First-principles data

* orthorhombic dinickel silicide: PBEsol (remark: not checked against measurements) ρλ along the a axis at constant λ 10.6 ×10⁻¹⁶ Ω m², product of bulk resistivity and electron mean free path for current along b, with constant mean free path 11.1 ×10⁻¹⁶ Ω m², ρλ along the c axis at constant λ 12.4 ×10⁻¹⁶ Ω m², ρλ averaged over directions at constant λ 11.3 ×10⁻¹⁶ Ω m²
* LiIn in Fd-3m, r2SCAN structure: HSE06 (remark: the lattice has imaginary phonons at 295 K in one or more functionals) ρ₀λ figure of merit in the constant-mean-free-path approximation 46.1 ×10⁻¹⁶ Ω m²
* hexagonal Ta5N6 in P6_3/mcm, r2SCAN structure: LAK ρλ along the a axis at constant λ 21.4 ×10⁻¹⁶ Ω m², ρλ along the c axis at constant λ 13.6 ×10⁻¹⁶ Ω m², ρ_0λ from the directionally averaged conductivity in the constant-mean-free-path approximation 18.0 ×10⁻¹⁶ Ω m²
* ZrNiAl in P-62m, r2SCAN structure: r2SCAN+SOC ρλ along the a axis at constant λ 99.3 ×10⁻¹⁶ Ω m², ρλ along the c axis at constant λ 9.28 ×10⁻¹⁶ Ω m², ρ_0λ from the directionally averaged conductivity in the constant-mean-free-path approximation 23.5 ×10⁻¹⁶ Ω m²
* tetragonal Zr2Ni2Sn in P4/mbm, r2SCAN structure: LAK ρλ along the a axis at constant λ 39.9 ×10⁻¹⁶ Ω m², ρλ along the c axis at constant λ 7.95 ×10⁻¹⁶ Ω m², ρ_0λ from the directionally averaged conductivity in the constant-mean-free-path approximation 17.1 ×10⁻¹⁶ Ω m²
* C15 CaPt2 in Fd-3m, r2SCAN structure: PBEsol ρ₀λ figure of merit in the constant-mean-free-path approximation 10.9 ×10⁻¹⁶ Ω m²
* LaPt4Ge12 in Im-3, r2SCAN structure: HSE06 ρ₀λ figure of merit in the constant-mean-free-path approximation 17.0 ×10⁻¹⁶ Ω m²
* CrB-type nickel monoboride, r2SCAN structure, axes a < c < b: r2SCAN ρλ along the a axis at constant λ 14.4 ×10⁻¹⁶ Ω m², product of bulk resistivity and electron mean free path for current along b, with constant mean free path 10.9 ×10⁻¹⁶ Ω m², ρλ along the c axis at constant λ 8.67 ×10⁻¹⁶ Ω m², ρ_0λ from the directionally averaged conductivity in the constant-mean-free-path approximation 10.8 ×10⁻¹⁶ Ω m²
* CrB-type scandium monosilicide: HSE06 (remark: not checked against measurements) ρλ along the a axis at constant λ 38.9 ×10⁻¹⁶ Ω m², product of bulk resistivity and electron mean free path for current along b, with constant mean free path 29.5 ×10⁻¹⁶ Ω m², ρλ along the c axis at constant λ 7.00 ×10⁻¹⁶ Ω m², ρλ averaged over directions at constant λ 14.8 ×10⁻¹⁶ Ω m²
* orthorhombic Hf2CuSi4 in Cmcm, r2SCAN structure, axes c < a < b: r2SCAN+SOC ρλ along the a axis at constant λ 17.0 ×10⁻¹⁶ Ω m², product of bulk resistivity and electron mean free path for current along b, with constant mean free path 55.3 ×10⁻¹⁶ Ω m², ρλ along the c axis at constant λ 20.8 ×10⁻¹⁶ Ω m², ρ_0λ from the directionally averaged conductivity in the constant-mean-free-path approximation 24.0 ×10⁻¹⁶ Ω m²
* ScNi4Sn in F-43m, r2SCAN structure: PBEsol ρ₀λ figure of merit in the constant-mean-free-path approximation 15.0 ×10⁻¹⁶ Ω m²
* hexagonal YMgPd in P-62m, r2SCAN structure: PBEsol ρλ along the a axis at constant λ 22.7 ×10⁻¹⁶ Ω m², ρλ along the c axis at constant λ 10.2 ×10⁻¹⁶ Ω m², ρ_0λ from the directionally averaged conductivity in the constant-mean-free-path approximation 16.2 ×10⁻¹⁶ Ω m²